With HSE06-D3(BJ)//r2SCAN+rVV10, we obtain for the reaction O-H* + Si(OEt)4 → O-Si(OEt)3* + EtOH (first ligand exchange) on hydroxylated α-Al₂O₃(0001) with 15.3 bridging OH/nm² (periodic surface cell, 1.37 nm²) (remark: r2SCAN+rVV10 missed its lab check on barriers; a lower path may exist; the saddle covers only part of the step) an activation energy with respect to the adsorbed reactant of 0.94 eV, a transition-state energy relative to the separated reactants of -0.23 eV, a backward barrier from the adsorbed products of 1.45 eV and an overall energy barrier including desorption (largest rise from any state to a later one) of 0.94 eV.

Calculations on the reaction N-H* + HfCp(NMe2)3 → N-Hf(NMe2)3* + CpH (first ligand exchange) on NH₂/NH-terminated β-Si₃N₄(0001) (6.0 NH₂ nm⁻², 6.0 NH nm⁻²) (periodic surface cell, 1.50 nm²) with RPBE//r2SCAN+rVV10 (remark: r2SCAN+rVV10 missed its lab check on barriers; a higher saddle may lie on the way) yield an activation energy with respect to the adsorbed reactant of 2.75 eV, a transition-state energy relative to the separated reactants of 3.22 eV, a backward barrier from the adsorbed products of 2.04 eV and an overall energy barrier including desorption (largest rise from any state to a later one) of 3.22 eV.

With rev-vdW-DF2//r2SCAN+rVV10, we obtain for the reaction CH3* → CH2* + H* (decomposition of an adsorbed fragment; the group's H moves to a surface C atom that is two bonds from its site) at two neighbouring top atoms (C-CH3 and bare C) on otherwise H-covered diamond(111) (slab area 0.88 nm² per cell) (remark: r2SCAN+rVV10 missed its lab check on barriers) an energy barrier of 1.09 eV and an activation barrier for the reverse reaction of 1.02 eV.

Calculations on the reaction O-Zr(C5H5)(NMe2)2* → O-ZrH(C5H5)(NMe2)* + MeN=CH2 (β-hydride elimination; following O-H* + ZrCp(NMe2)3 → O-Zr(C5H5)(NMe2)2* + HNMe2; the grafted Zr is bonded to one O of the surface) on α-cristobalite SiO₂(101) with 4.9 single Si-OH groups per nm² (periodic surface cell, 1.63 nm²) with ωB97M-V//r2SCAN+rVV10 (remark: not checked against measurements) yield an energy barrier of 2.00 eV, a backward barrier from the adsorbed products of 0.34 eV and an overall energy barrier including desorption (largest rise from any state to a later one) of 2.30 eV.

Calculations on the reaction [C5H7O2]* + Mo(C6H6)2 → [C5H7O2]Mo(C6H6)* + C6H6 at a full inhibitor layer of acetylacetone (enol) (bound by Hacac → C5H7O2* + ½ H2; 3.4 per nm²) on bare (100) face of TiN (simulation cell cross-section 1.78 nm²) with r2SCAN+rVV10 (remark: not checked against measurements; a higher saddle may lie on the way; a spectator ligand has slipped on or left its metal; an unconfirmed saddle; its electronic state is in doubt) yield an energy barrier with respect to the adsorbed state of 4.03 eV.

Calculations on the reaction Si-H* + HfCp2Me2 → Si-Hf(C5H5)2Me* + CH4 (HfCp2Me2 = bis(cyclopentadienyl)dimethylhafnium) on Si(100)-(2×1):H with one H per dimer atom (simulation cell cross-section 1.18 nm²) with optB88-vdW//r2SCAN+rVV10 (remark: r2SCAN+rVV10 missed its lab check on barriers) yield an energy barrier with respect to the adsorbed state of 0.95 eV and a transition-state energy relative to the separated reactants of 0.24 eV.

Calculations on the reaction SiH4 → SiH3* + H* on bare Si₀.₅Ge₀.₅(100) slab whose surface dimers are buckled with p(2×2) periodicity (simulation cell cross-section 1.22 nm²) with r2SCAN+rVV10 (remark: this method missed its lab check on barriers; a lower path may exist; one random arrangement of the alloy) yield an energy barrier with respect to the adsorbed state of 0.40 eV and a transition-state energy relative to the separated reactants of -0.04 eV.

Calculations on the reaction Hf(NMe2)4 → Hf(NMe2)3* + NMe2* (Hf(NMe2)4 = tetrakis(dimethylamido)hafnium) at a full inhibitor layer of acetic acid (bound by AcOH + OH* → C2H3O2* + H2O; 4.1 per nm²), less one molecule per cell, on amorphous MoO₃ with 4.1 OH/nm² (model of the native oxide on Mo) (simulation cell cross-section 1.46 nm²) with r2SCAN+rVV10 (remark: not checked against measurements; from a constrained structure, not a true saddle; its electronic state is in doubt; one patch of a glass that a learned potential made; the reference layer relaxed to a lower form) yield an energy barrier with respect to the adsorbed state of 0.53 eV.

Calculations on the reaction O-H* + BCl3 → O-BCl2* + HCl on amorphous Si₂N₂O surface model with NH₂, OH and NH groups at respective areal densities of 1.7, 3.4 and 3.4 nm⁻² (simulation cell cross-section 1.18 nm²) with HSE06-D3(BJ)//r2SCAN+rVV10 (remark: r2SCAN+rVV10 missed its lab check on barriers; a lower path may exist; a proton moves first, over the path's highest saddle; includes a surface proton's move; its edge-sharing tetrahedra may be unusually reactive; one patch of a glass that a learned potential made; the slab has a lower form) yield an energy barrier with respect to the adsorbed state of 0.33 eV.

With r2SCAN+rVV10, we obtain for the reaction Ru(tmm)(CO)3 → C7H5O3Ru* + H* (by C-H scission; Ru(tmm)(CO)3 = tricarbonyl(trimethylenemethane)ruthenium) on bare (0001) face of ruthenium (simulation cell cross-section 1.01 nm²) (remark: this method missed its lab check on barriers; the adsorbed molecule has a nearly broken bond) an energy barrier with respect to the adsorbed state of 0.54 eV.

With rev-vdW-DF2//r2SCAN+rVV10, we obtain for the reaction AlCl3(g) → AlCl2* + Cl* (dissociative adsorption; AlCl2 goes to the Ga atom and Cl to the N atom) at two bonded surface atoms (bare Ga and bare N) on clean GaN(101̄0) surface (periodic surface cell, 1.32 nm²) (remark: r2SCAN+rVV10 missed its lab check on barriers) an activation energy with respect to the adsorbed reactant of 3.74 eV, a transition-state energy relative to the separated reactants of 0.68 eV and an activation energy of the reverse reaction of 0.00 eV.

Calculations on the etch step *TiBr + HBr(g) → *TiBr-Br + H (on 1 O) (HBr splitting its H-Br bond; once the site has reacted with 1 HBr) on pristine rutile TiO₂(110) (1.15 nm^2 surface supercell) with rev-vdW-DF2//r2SCAN+rVV10 (remark: not checked against measurements; a barrierless path may exist; a higher saddle may lie on the way; a lower path may exist; sensitive to the slab's thickness; the saddle covers only a later part of the step) yield a reaction barrier with respect to the adsorbed reactant of 0.18 eV, a transition-state energy relative to the separated reactants of -0.10 eV and an overall activation barrier (maximum energy increase from any state to a subsequent one) of 0.18 eV.

With HSE06-D3(BJ)//r2SCAN+rVV10, we obtain for the reaction SiH3(g) + H* → SiH4(g) (abstraction by a radical) at a surface Si atom on H-terminated 4H-SiC(0001) (periodic surface cell, 0.98 nm²) (remark: r2SCAN+rVV10 missed its lab check on barriers; a barrierless path may exist) an activation energy with respect to the adsorbed reactant of 0.16 eV, a transition-state energy relative to the separated reactants of -0.08 eV, a backward barrier from the adsorbed products of 0.15 eV and an overall energy barrier including desorption (largest rise from any state to a later one) of 0.20 eV.

With rev-vdW-DF2//r2SCAN+rVV10, we obtain for the etch step *PtO + *O → PtO2(g) (the Pt is an adatom, and takes O from the terrace) on Pt(111) with a terrace O coverage of 3.7 nm⁻² (1.07 nm^2 surface supercell) (remark: not checked against measurements; its electronic state is in doubt; the path was followed in a higher electronic state) a reaction barrier of 0.61 eV, a backward barrier from the adsorbed product state of 1.03 eV and an overall barrier including desorption (largest rise from any state to a later one) of 1.96 eV.

Calculations on the reaction Si2H6(g) → Si2H5* + H* (dissociative adsorption) at the two atoms of one dimer (bare Si and bare Si) on clean Si₀.₂₅Ge₀.₇₅(001)-(2×1) surface of a layer commensurate with the silicon lattice (−3.0% in-plane strain) (periodic surface cell, 2.36 nm²) with rev-vdW-DF2//r2SCAN+rVV10 (remark: r2SCAN+rVV10 missed its lab check on barriers; one random arrangement of the alloy) yield an activation energy with respect to the adsorbed reactant of 0.34 eV, a transition-state energy relative to the separated reactants of -0.21 eV, an activation energy of the reverse reaction of 1.96 eV and an effective energy barrier (largest climb from any state to any later state on the path) of 0.34 eV.

Calculations on the reaction Ru(dmbd)(CO)3 → Ru(dmbd)(CO)2* + CO* (Ru(dmbd)(CO)3 = tricarbonyl(2,3-dimethylbutadiene)ruthenium) on 0.50 ML O/Mo(110) in the (2×1) phase (3-fold hollow sites) (simulation cell cross-section 1.12 nm²) with r2SCAN+rVV10 (remark: this method missed its lab check on barriers; includes a rearrangement of the surface) yield an energy barrier with respect to the adsorbed state of 0.24 eV.

With RPBE//r2SCAN+rVV10, we obtain for the reaction O-GaEt2* + H2O → O-GaEt(OH)* + C2H6 (co-reactant's ligand exchange; following O-H* + GaEt3 → O-GaEt2* + C2H6; the grafted Ga is bonded to one O and one OH of the surface) on hydroxylated β-Ga₂O₃(010) with a terminal-OH coverage of 5.8 per nm² and a bridging-OH coverage of 5.8 per nm² (periodic surface cell, 1.37 nm²) (remark: r2SCAN+rVV10 missed its lab check on barriers; a higher saddle may lie on the way; a lower path may exist; the barrier may be largely the molecule's release from another site) an activation energy with respect to the adsorbed reactant of 1.05 eV, a transition-state energy relative to the separated reactants of 0.90 eV and a backward barrier from the adsorbed products of 2.20 eV.

With RPBE//r2SCAN+rVV10, we obtain for the reaction SiMe3* → SiMe2* + Me* (further dissociation; following SiMe3(NMe2) → SiMe3* + NMe2*; the grafted Si is bonded to one Ir of the surface) on Ir(111) surface, no adsorbates or surface termination groups (periodic surface cell, 1.02 nm²) (remark: not checked against measurements) a forward barrier from the beginning of the reaction path of 0.64 eV and an activation energy of the reverse reaction of 0.20 eV.

With optB88-vdW//r2SCAN+rVV10, we obtain for the reaction O-H* + Ru(tmm)(CO)3 → O-Ru(CO)3(tmm·H)* (Ru(tmm)(CO)3 = tricarbonyl(trimethylenemethane)ruthenium) on amorphous WO₃ with 4.1 OH/nm² (model of the native oxide on W) (simulation cell cross-section 1.46 nm²) (remark: r2SCAN+rVV10 missed its lab check on barriers; one patch of a glass that a learned potential made) an energy barrier with respect to the adsorbed state of 0.96 eV and a transition-state energy relative to the separated reactants of 0.12 eV.

Calculations on the reaction O-H* + Hf(OtBu)4 → O-Hf(OtBu)3* + tBuOH (Hf(OtBu)4 = tetrakis(tert-butoxo)hafnium) on amorphous HfO₂ surface with an OH density of 6.7 nm⁻² (simulation cell cross-section 2.39 nm²) with HSE06-D3(BJ)//r2SCAN+rVV10 (remark: r2SCAN+rVV10 missed its lab check on barriers; one patch of a glass that a learned potential made) yield an energy barrier with respect to the adsorbed state of 0.38 eV and a transition-state energy relative to the separated reactants of -2.13 eV.

With rev-vdW-DF2//r2SCAN+rVV10, we obtain for the etch step Cl2(g) → Cl (on 1 As) + Cl (on 1 Ga) (Cl2 breaking its Cl-Cl bond) on bare GaAs(110) (1.35 nm² cell) (remark: not checked against measurements; a barrierless path may exist) a barrier height measured from the initial state of the reaction path of 0.01 eV, a transition-state energy relative to the separated reactants of -0.74 eV and an activation energy of the reverse reaction of 1.92 eV.

With RPBE//r2SCAN+rVV10, we obtain for the etch step (*Ge)2(*GeF)GeF → the surface without it + GeF2(g) (GeF2 leaving, with its neighbour's F; once the site has reacted with 1 F2) on clean p(2×2)-reconstructed Ge(100) surface with buckled dimers (1.28 nm^2 surface supercell) (remark: r2SCAN+rVV10 missed its lab check on barriers; a lower path may exist; a structure isn't fully relaxed; for the first to leave a perfect terrace; it's only for a move to another site; its electronic state is in doubt; the saddle may be that of another motion) a reaction barrier of 1.54 eV and a reverse activation energy from an intermediate of 0.05 eV.

Calculations on the etch step Cl2(g) → 2 Cl (each on 1 Ni) (Cl2 breaking its Cl-Cl bond) on NiO (100) surface, no adsorbates (1.38 nm^2 surface supercell) with r2SCAN+rVV10 (remark: not checked against measurements; a spin crossing wasn't calculated; no Hubbard U; no saddle was found) yield a barrier height measured from the initial state of the reaction path of 0.00 eV.

With rev-vdW-DF2//r2SCAN+rVV10, we obtain for the reaction P (adatom) + As (top layer) → P (top layer) + As (adatom) (an adatom's exchange into the top layer) on clean InAs(110) (1.57 nm² cell) (remark: not checked against measurements; a lower path may exist) an energy barrier of 0.49 eV, an activation energy of the reverse reaction of 0.60 eV and an effective energy barrier (largest climb from any state to any later state on the path) of 0.49 eV.